## Pb3TlS4 [#221]
r²SCAN results
average volume per atom: 26.1 Å^3/atom

## ScHO [#14]
r²SCAN results
average volume per atom: 11.1 Å^3/atom

## Zn3Ni3Li4 [#123]
r²SCAN results
average volume per atom: 13.3 Å^3/atom

## YAgTe2 [P-3m1]
r²SCAN+rVV10 results
average volume per atom: 28.5 Å^3/atom